Simulation summary

Formula  System  Theory  Remark  Result
a-InGaZnO (In:Ga:Zn = 1:4:1)  O atom (bonded to 1 In, 1 Ga and 1 Zn; 3.63 Å from the defect) at an O vacancy holding one H (charge +1; as H on metal; the missing O was bonded to 1 In, 1 Ga and 2 Zn; nearest metals Zn at 1.9 Å, Zn at 1.9 Å, In at 2.2 Å, Ga at 2.5 Å and Ga at 3.6 Å)  LAK on r2SCAN geometries  such values missed their lab check; a learned potential made the glass  ¹⁷O quadrupole coupling constant (C_Q) 5.12 MHz
a-Ga-Zn-O (cation ratio Ga:Zn = 2:1)  O atom (neighbours Ga at 1.92 Å (which has 5 O), Ga at 1.94 Å (3 O), Zn at 2.02 Å (4 O), Zn at 2.05 Å (4 O); 2.94 Å from the defect) at an O vacancy holding one H (charge +1; as H on metal; the missing O was bonded to 2 Ga and 2 Zn; nearest metals Ga at 2.2 Å, Zn at 2.4 Å, Ga at 2.4 Å, Zn at 2.6 Å and Ga at 3.5 Å)  r2SCAN meta-GGA  such values missed their lab check; a learned potential made the glass  ¹⁷O quadrupole coupling constant (C_Q) -2.89 MHz; ηQ 0.36
a-InGaZnO (In:Ga:Zn = 1:3:6)  O atom (bonded to 1 Ga and 3 Zn; 3.06 Å from the defect) at interstitial H (charge -1; as a hydroxyl; nearest metals Zn at 2.3 Å, Zn at 2.3 Å, Zn at 2.6 Å, Zn at 2.7 Å and In at 2.8 Å)  r2SCAN meta-GGA  such values missed their lab check; a learned potential made the glass; metals trap two of the electrons, and in HSE06 such forms are almost never as stable as charge +1; the sign means little, as η is near 1  ¹⁷O quadrupole coupling constant (C_Q) 3.01 MHz; ηQ 0.96
a-In-Ga-O (cation ratio In:Ga = 1:5)  O atom (bonded to 1 In and 2 Ga at 1.82 to 2.14 Å) (the higher in coupling of 2 such), pristine, quenched model 4  HSE06 on r2SCAN geometries  such values missed their lab check; a learned potential made the glass  ¹⁷O quadrupole coupling constant (C_Q) 6.42 MHz
amorphous Ga-Zn oxide (Ga:Zn = 1:5)  O atom (bonded to 4 Zn; 2.77 Å from the defect) at interstitial H (charge -1; as a hydroxyl; nearest metals Zn at 2.2 Å, Zn at 2.4 Å, Zn at 2.4 Å, Zn at 2.4 Å and Zn at 2.8 Å)  HSE06 on r2SCAN geometries  such values missed their lab check; a learned potential made the glass; it may ionize in a larger cell; metals trap two of the electrons, and in HSE06 such forms are almost never as stable as charge +1; includes a lasting rearrangement of the glass; the sign means little, as η is near 1  ¹⁷O quadrupole coupling constant (C_Q) 1.48 MHz
amorphous In-Ga-Zn oxide (In:Ga:Zn = 2:3:1)  O atom (bonded to 3 In and 1 Zn; 3.21 Å from the defect) at an O vacancy with one H 4.2 Å away (charge -1; as H on metal; the missing O was bonded to 2 In and 2 Ga; the metals nearest to the vacant site are In at 1.6 Å, Zn at 1.8 Å, Ga at 1.9 Å, Ga at 3.1 Å and Ga at 3.6 Å)  LAK on r2SCAN geometries  such values missed their lab check; a learned potential made the glass; it may ionize in a larger cell; metals trap two of the electrons, and in HSE06 such forms are almost never as stable as charge +1  ¹⁷O quadrupole coupling constant (C_Q) -1.46 MHz
a-In-Ga-O (cation ratio In:Ga = 1:1)  O atom (bonded to 2 In and 1 Ga; 3.81 Å from the defect) at interstitial H (charge -1; as H on metal; nearest metals Ga at 1.5 Å, Ga at 2.6 Å, Ga at 2.9 Å, In at 2.9 Å and Ga at 3.0 Å)  LAK on r2SCAN geometries  such values missed their lab check; a learned potential made the glass; usually not the lowest form at this charge; includes a lasting rearrangement of the glass  ¹⁷O quadrupole coupling constant (C_Q) -4.30 MHz
a-In-Zn-O (cation ratio In:Zn = 1:1)  O atom (bonded to 2 In and 2 Zn; 3.30 Å from the defect) at an O vacancy (charge +2; the missing O was bonded to 4 In; nearest metals In at 2.6 Å, In at 2.7 Å, In at 2.7 Å, In at 2.8 Å and Zn at 3.4 Å)  HSE06 on r2SCAN geometries  such values missed their lab check; a learned potential made the glass; includes a lasting rearrangement of the glass  ¹⁷O quadrupole coupling constant (C_Q) -4.36 MHz
InGaZnO4 in the amorphous state  O atom (bonded to 1 In, 2 Ga and 1 Zn; 2.65 Å from the defect) at an O vacancy with one H 2.3 Å away (charge -1; as H on metal; the missing O was bonded to 3 In and 1 Ga; the metals nearest to the vacant site are In at 1.9 Å, In at 1.9 Å, Ga at 2.1 Å, In at 2.6 Å and Ga at 3.6 Å)  r2SCAN meta-GGA  such values missed their lab check; a learned potential made the glass; it may ionize in a larger cell; metals trap two of the electrons, and in HSE06 such forms are almost never as stable as charge +1  ¹⁷O quadrupole coupling constant (C_Q) 3.55 MHz; ηQ 0.20
a-InGaZnO (In:Ga:Zn = 2:1:3)  O atom (bonded to 4 Zn at 1.95 to 2.04 Å), pristine, quenched model 4  r2SCAN meta-GGA  such values missed their lab check; a learned potential made the glass  ¹⁷O quadrupole coupling constant (C_Q) 2.81 MHz; ηQ 0.48
amorphous In-Ga-Zn oxide (In:Ga:Zn = 3:2:1)  O atom (bonded to 2 In, 1 Ga and 1 Zn at 1.90 to 2.27 Å), defect-free, quenched sample 3  r2SCAN meta-GGA  such values missed their lab check; a learned potential made the glass; the sign means little, as η is near 1  ¹⁷O quadrupole coupling constant (C_Q) 3.64 MHz; ηQ 1
a-In-Zn-O (cation ratio In:Zn = 2:1)  O atom (bonded to 4 In; 2.77 Å from the defect) at an O vacancy holding one H (charge +1; as H on metal; the missing O was bonded to 3 In and 1 Zn; nearest metals In at 2.1 Å, In at 2.2 Å, In at 2.5 Å, Zn at 2.7 Å and In at 3.6 Å)  LAK on r2SCAN geometries  such values missed their lab check; a learned potential made the glass; includes a lasting rearrangement of the glass  ¹⁷O quadrupole coupling constant (C_Q) 1.96 MHz
a-In-Zn-O (cation ratio In:Zn = 1:5)  O atom (bonded to 2 In and 2 Zn at 1.93 to 2.24 Å), pristine, quenched model 4  HSE06 on r2SCAN geometries  such values missed their lab check; a learned potential made the glass; the sign means little, as η is near 1  ¹⁷O quadrupole coupling constant (C_Q) -3.34 MHz
amorphous In-Ga-Zn oxide (In:Ga:Zn = 5:1:6)  O atom (bonded to 2 In and 2 Zn; 3.69 Å from the defect) at an O vacancy holding two H (charge 0; as one H on metal and a hydroxyl; the missing O was bonded to 2 In and 1 Ga; nearest metals Ga at 1.9 Å, In at 2.3 Å, In at 2.5 Å, Zn at 3.2 Å and Zn at 3.8 Å)  LAK on r2SCAN geometries  such values missed their lab check; a learned potential made the glass; it may ionize in a larger cell  ¹⁷O quadrupole coupling constant (C_Q) -2.45 MHz
amorphous In-Ga-Zn oxide (In:Ga:Zn = 10:1:1)  O atom (bonded to 3 In; 3.02 Å from the defect) at an O vacancy holding one H (charge -1; as H on metal; the missing O was bonded to 3 In and 1 Ga; nearest metals In at 1.8 Å, Ga at 1.9 Å, In at 2.4 Å, In at 2.8 Å and In at 3.4 Å)  r2SCAN meta-GGA  such values missed their lab check; a learned potential made the glass; it may ionize in a larger cell; metals trap two of the electrons, and in HSE06 such forms are almost never as stable as charge +1  ¹⁷O quadrupole coupling constant (C_Q) 5.83 MHz; ηQ 0.15
amorphous Ga-Zn oxide (Ga:Zn = 1:1)  O atom (bonded to 2 Ga and 1 Zn; 3.07 Å from the defect) at interstitial H (charge -1; as H on metal; nearest metals Zn at 1.6 Å, Ga at 1.8 Å, Zn at 2.4 Å, Ga at 3.0 Å and Zn at 3.1 Å)  r2SCAN meta-GGA  such values missed their lab check; a learned potential made the glass; usually not the lowest form at this charge  ¹⁷O quadrupole coupling constant (C_Q) 5.38 MHz; ηQ 0.37
a-Ga-Zn-O (cation ratio Ga:Zn = 5:1)  O atom (bonded to 3 Ga; 3.92 Å from the defect) at interstitial H (charge -1; as a hydroxyl; nearest metals Ga at 2.4 Å, Ga at 2.6 Å, Zn at 2.6 Å, Ga at 2.7 Å and Zn at 2.9 Å)  HSE06 on r2SCAN geometries  such values missed their lab check; a learned potential made the glass; metals trap two of the electrons; includes a lasting rearrangement of the glass; the sign means little, as η is near 1  ¹⁷O quadrupole coupling constant (C_Q) 5.51 MHz
amorphous In-Ga oxide (In:Ga = 3:1)  O atom (bonded to 3 In and 1 Ga at 2.07 to 2.51 Å), defect-free, quenched sample 8  HSE06 on r2SCAN geometries  such values missed their lab check; a learned potential made the glass  ¹⁷O quadrupole coupling constant (C_Q) 3.01 MHz
a-In-Zn-O (cation ratio In:Zn = 1:2)  O atom (bonded to 2 In and 2 Zn; 3.56 Å from the defect) at an O vacancy holding two H (charge +2; as one H on metal and a hydroxyl; the missing O was bonded to 2 In and 2 Zn; nearest metals Zn at 1.9 Å, In at 2.4 Å, Zn at 2.7 Å, In at 2.7 Å and Zn at 3.1 Å)  HSE06 on r2SCAN geometries  such values missed their lab check; a learned potential made the glass  ¹⁷O quadrupole coupling constant (C_Q) -2.79 MHz
a-InGaZnO (In:Ga:Zn = 3:1:1)  O atom (bonded to 2 In, 1 Ga and 1 Zn; 3.10 Å from the defect) at an O vacancy holding one H (charge +1; as H on metal; the missing O was bonded to 2 In and 2 Zn; nearest metals Zn at 1.7 Å, Zn at 1.8 Å, In at 2.5 Å, In at 2.7 Å and Zn at 3.6 Å)  r2SCAN meta-GGA  such values missed their lab check; a learned potential made the glass  ¹⁷O quadrupole coupling constant (C_Q) 2.77 MHz; ηQ 0.52
a-In-Ga-O (cation ratio In:Ga = 1:2)  O atom (bonded to 2 In and 1 Ga at 1.82 to 2.18 Å), pristine, quenched model 8  HSE06 on r2SCAN geometries  such values missed their lab check; a learned potential made the glass  ¹⁷O quadrupole coupling constant (C_Q) 5.38 MHz
a-In-Ga-O (cation ratio In:Ga = 2:1)  O atom (bonded to 4 In; to 3 In without the defect; 3.35 Å from the defect) at an O vacancy (charge +2; the missing O was bonded to 2 In and 1 Ga; nearest metals Ga at 2.0 Å, In at 2.3 Å, In at 2.5 Å, Ga at 2.7 Å and In at 3.0 Å)  LAK on r2SCAN geometries  such values missed their lab check; a learned potential made the glass  ¹⁷O quadrupole coupling constant (C_Q) 2.93 MHz
a-Ga-Zn-O (cation ratio Ga:Zn = 1:2)  O atom (bonded to 1 Ga and 3 Zn; to 1 Ga and 2 Zn without the defect; 2.39 Å from the defect) at an O vacancy (charge +2; the missing O was bonded to 1 Ga and 3 Zn; nearest metals Ga at 1.8 Å, Zn at 2.2 Å, Zn at 2.3 Å, Zn at 2.3 Å and Zn at 3.1 Å)  r2SCAN meta-GGA  such values missed their lab check; a learned potential made the glass  ¹⁷O quadrupole coupling constant (C_Q) 2.86 MHz; ηQ 0.85
amorphous In-Ga-Zn oxide (In:Ga:Zn = 4:1:1)  O atom (bonded to 3 In and 1 Zn; 3.15 Å from the defect) at interstitial H (charge -1; as a hydroxyl; nearest metals Zn at 2.3 Å, In at 2.6 Å, In at 2.6 Å, Zn at 2.9 Å and In at 3.0 Å)  HSE06 on r2SCAN geometries  such values missed their lab check; a learned potential made the glass; it may ionize in a larger cell; metals trap two of the electrons, and in HSE06 such forms are almost never as stable as charge +1  ¹⁷O quadrupole coupling constant (C_Q) -2.17 MHz
amorphous Ga2O3  O atom (neighbours Ga at 1.83 Å (which has 5 O), Ga at 1.92 Å (5 O), Ga at 1.93 Å (5 O); 2.35 Å from the defect) at interstitial H (charge -1; as H on metal; nearest metals Ga at 1.6 Å, Ga at 2.0 Å, Ga at 2.7 Å, Ga at 2.9 Å and Ga at 2.9 Å)  r2SCAN meta-GGA  such values missed their lab check; a learned potential made the glass; usually not the lowest form at this charge  ¹⁷O quadrupole coupling constant (C_Q) 5.36 MHz; ηQ 0.14
a-In-Zn-O (cation ratio In:Zn = 1:3)  O atom (bonded to 4 Zn; 2.91 Å from the defect) at an O vacancy holding one H (charge -1; as H on metal; the missing O was bonded to 2 In and 1 Zn; nearest metals Zn at 1.9 Å, In at 2.1 Å, In at 2.2 Å, Zn at 2.6 Å and Zn at 2.9 Å)  r2SCAN meta-GGA  such values missed their lab check; a learned potential made the glass; it may ionize in a larger cell; metals trap two of the electrons, and in HSE06 such forms are almost never as stable as charge +1  ¹⁷O quadrupole coupling constant (C_Q) -2.73 MHz; ηQ 0.27